First-principles data

SrVNO₂ (P4mm), on the lattice of SrNbNO2 | DD-RSH-CAM | calculated VBM–CBM gap: 3.24 eV
NbPt₂Cu (Pmmm), on the lattice of WPt2Cu | HISS+SOC | calculated VBM–CBM gap: 0.00 eV
PdPbF₆ (R-3) | HSE06 (remark: doubtful: it relaxed to a cell whose proportions differ from the given one's by over 8%) | calculated VBM–CBM gap: 3.53 eV
Cu3Au-type MnPt₃, +1.6% biaxial strain in the (110) plane | HSE06 | calculated VBM–CBM gap: 0.00 eV